* chlorine at the Σ11 (332)[1-10] symmetric tilt boundary of body-centered cubic Mo, most stable site, one solute atom per 0.93 nm²: DFT-r2SCAN distance from the Cl solute to the nearest Mo atom 2.28 angstrom, q_Bader of the Cl solute -0.94 e, volume of the Voronoi polyhedron around the Cl solute 13.4 Å³